Simulation summary

Q: What does PET-OMat-S (machine-learned potential) give for a neutral zirconium vacancy (15-fold site) in Zr3Pd2Zn7 (C2/m, No. 12) (36-atom cell, chemical potentials of the pure elements)?
A: The E_f is 1.57 eV.

Q: What does GAM give for Ga5AlN3As3 (P31m, No. 157)?
A: The computed E_g is 0.00 eV.

Q: What does WC give for the (101) surface of ThCr2Si2-type BaRh2As2 (I4/mmm) (11.5 Å film) (remark: doubtful: it includes the strain energy of another functional's geometry)?
A: The γ_surf is 1.05 J m⁻².

Q: What does DFT-r2SCAN give for the Ag4Al3 (001) surface (I4/mmm, No. 139) (film 13.9 angstroms in thickness)?
A: The work function is 4.71 eV.

Task: estimate the DFT-HSE06 result for BaH2O7Br2 (C2/c, No. 15).
Answer: computed maximum bandgap in the neighbourhood of the Fermi energy 6.211 eV and computed energy of the lowest unoccupied state relative to the highest occupied state 6.211 eV

Q: What does DFT-PBEsol give for Li substituting for Au in CuAuSn (I4/mmm) (1 in 10)?
A: The density of states within about 0.4 eV of the Fermi energy is 0.306 states/eV per atom.

Q: What does DFT-r2SCAN give for Ba2Fe2OSe2F2 (I4/mmm, No. 139)?
A: The density of states within about 0.4 eV of the Fermi energy is 0.243 states/eV per atom, the near-E_F spin polarization is -92.07 % and the maximum atom-resolved spin moment is 3.468 Bohr magnetons.

Task: estimate the HSE12s result for a sheet of AsSe2 (C2/m) (3 layers).
Answer: computed minimum direct band gap 1.833 eV

Q: What does SevenNet-l3i5+D3(BJ) (machine-learned potential) give for a neutral oxygen self-interstitial in SrHOI (P6_3mc, No. 186) (32-atom cell, chemical potentials of the pure elements)?
A: The E_f is -0.11 eV.

Task: estimate the rMS-RPBEl result for the In4Bi (010) surface (C2/m, No. 12) (film 9.4 angstroms in thickness).
Answer: work function 3.79 eV

Task: estimate the HSE12 result for the Ti4SnBiN2 (11-20) surface (P-6m2, No. 187) (film 4.8 angstroms in thickness) (remark: doubtful: the k-mesh, or the interpolation on it, may be too coarse).
Answer: density of states within about 0.2 eV of the Fermi energy 0.297 states/eV per atom

Task: estimate the DFT-HSE06 result for a substitutional selenium impurity at the oxygen site (next to 2 Mg and 2 V) in MgV2O4 (Imma, No. 74) (sublattice concentration 1/16).
Answer: density of states within about 0.4 eV of the Fermi energy 0.000 states/eV per atom, total spin moment m_s of the cell 16 Bohr magnetons and maximum atom-resolved spin moment 1.718 Bohr magnetons

Task: estimate the r²SCAN+rVV10 result for the (100) surface of CaZn3Ge2 (C2/m) (21.5 Å film).
Answer: computed E_g 0.00 eV

Q: What does DFT-PBEsol give for In5SnSe6 (Cm, No. 8) (middle dopant pair)?
A: The density of states within about 0.4 eV of the Fermi energy is 0.110 states/eV per atom.

Task: estimate the MACE-MPA-0 (machine-learned potential) result for the BiRhO3 (001) surface (Pnma, No. 62) (film 10.6 angstroms in thickness).
Answer: γ_surf 0.73 J m⁻²

Q: What does DFT-PBEsol give for YZrCu4Si4 (P4/mmm)?
A: The density of states within about 0.4 eV of the Fermi energy is 0.220 states/eV per atom, the shear modulus (VRH average) is 80.52 GPa, the E_VRH is 203.4 GPa, the single-crystal elastic constant C11 is 235.3 GPa, the single-crystal elastic constant C12 is 71.89 GPa and the single-crystal elastic constant C13 is 109.3 GPa.